DFT results

FeInIrO6 (P-31c) | r2SCAN+U | largest sphere-integrated spin magnetic moment: 4.02 Bohr magnetons | altermagnetic stabilisation energy, min E_other − min EAM: -41 meV per magnetic atom